Computed values

Q: What does r²SCAN+rVV10 give for monoclinic Tl2AgICl4 in P2/m?
A: The effective hole mass along a direction tilted 10° from the c axis is 1.2 m_0, the hole effective mass at 10° from the a* axis is 2.1 m_0 and the b-axis hole effective mass is 2.5 m_0.

Q: What does r²SCAN give for monoclinic Ba2LaF7 in P21/c?
A: The effective hole mass along a direction tilted 7° from the normal to the a–b plane is 3.6 m_0, the b-axis hole effective mass is 4.8 m_0 and the hole band mass in a direction inclined at 7° to [100] is 8.7 m_0.

Q: What does r²SCAN+rVV10 give for rhombohedral K3AgU3S8 in R-3m?
A: The ab-plane hole mass is 3.5 m_0.

Q: What does r²SCAN give for PbInF4 in P-1?
A: The hole effective mass mh* at 12° from [010] is 3.3 m_0, the hole effective mass at 11° from [111] is 8.6 m_0 and the hole effective mass at 13° from [10−1] is 36 m_0.

Task: estimate the r²SCAN result for tetragonal TiS2 in I4/m.
Answer: ab-plane hole mass 0.85 m_0 and hole effective mass along the c axis 0.16 m_0

Q: What does r²SCAN+rVV10 give for Cs2PoBr4Cl2 in I4/mmm?
A: The ab-plane hole mass is 1.1 m_0 and the hole effective mass along the c axis is 31 m_0.

Task: estimate the r²SCAN+rVV10 result for ZrSnF6 in Cmme.
Answer: b-axis hole effective mass 1.1 m_0, hole effective mass along the c axis 1.4 m_0 and hole effective mass along the a axis 9.0 m_0

Q: What does r²SCAN+U give for rhombohedral FePdF6 in R-3?
A: The ab-plane hole mass is 1.7 m_0 and the hole effective mass along the c axis is 2.4 m_0.

Q: What does r²SCAN give for trigonal LaMg2MnH8 in P-3m1?
A: The ab-plane hole mass is 9.1 m_0 and the hole effective mass along the c axis is 1.2 m_0.

Q: What does r²SCAN give for rhombohedral Pb4CdF10 in R-3m?
A: The ab-plane hole mass is 4.6 m_0.

Q: What does r²SCAN give for trigonal Sr5Ru4O15 in P-3c1?
A: The ab-plane hole mass is 3.0 m_0.

Task: estimate the r²SCAN result for monoclinic YScGe2O7 in C2.
Answer: hole effective mass at 8° from [10−1] 1.2 m_0, hole effective mass at 11° from [101] 5.6 m_0 and b-axis hole effective mass 6.9 m_0

Q: What does r²SCAN+rVV10 give for KAtBr2 in R-3m?
A: The ab-plane hole mass is 2.7 m_0 and the hole effective mass along the c axis is 2.4 m_0.

Q: What does r²SCAN+rVV10 give for monoclinic HfTeSe4 in C2/m?
A: The effective hole mass along a direction tilted 5° from the c axis is 0.12 m_0, the b-axis hole effective mass is 0.34 m_0 and the hole effective mass at 5° from the a* axis is 0.63 m_0.

Q: What does r²SCAN+rVV10 give for triclinic C23H15NO in P-1?
A: The hole effective mass at 21° from the a* axis is 5.0 m_0, the hole effective mass at 17° from [1−1−1] is 16 m_0 and the hole effective mass at 15° from [11−1] is 50 m_0.

Q: What does r²SCAN give for monoclinic Ba3InAl2O8 in C2/m?
A: The hole effective mass at 15° from the a* axis is 1.9 m_0, the b-axis hole effective mass is 3.5 m_0 and the effective hole mass along a direction tilted 15° from the c axis is 4.4 m_0.